Calculated properties

At the r²SCAN+rVV10 level, the (100) surface of ZnIn4ON4 [Cmc21] shows an E_surf of 1.4 J m⁻².
At the r²SCAN level, trigonal MgGeTeO6 [P312] shows an atomic volume of 10 Å^3/atom.
According to G0W0@HSE06 with spin-orbit coupling, Ir3Ge7 [Im-3m] has a signed inversion gap at the G0W0 level (negative when bands are inverted) of 0.00 eV and a G0W0 class margin of 0.00 eV.
At the r²SCAN+U level, monoclinic Cr16O23 [C2] shows a bulk modulus B of 215 GPa.